| compound | system | functional | remark | result |
|---|---|---|---|---|
| gaseous Al(CF3)2 | name: bis(trifluoromethyl)aluminium | PBE0-D3(BJ)//ωB97X-D3(BJ) | not checked against measurements | VIE 9.12 eV; first adiabatic ionization energy (cation relaxes to a rearranged structure) 5.44 eV; vertical EA 1.95 eV; adiabatic electron affinity EA_ad 2.43 eV; negative-ion vertical detachment energy 2.90 eV |
| gaseous MoCl3(NH2) | name: amidotrichloromolybdenum | r²SCAN-D4//ωB97X-D3(BJ) | not checked against measurements | VIE 8.02 eV; IE_ad 7.79 eV; vertical EA 1.19 eV; adiabatic electron affinity EA_ad 2.18 eV; negative-ion vertical detachment energy 3.01 eV |